C6Cs2N6OsZn (No. 225) / r2SCAN (remark: has imaginary modes) / optical permittivity ε_opt 3.02 / optical index n 1.74 / n_max − n_min 0.000 / sub-bandgap reflectance 0.072 / optical polarizability 28.7 Å³ per formula unit / highest infrared-active longitudinal optical mode frequency 2148 1/cm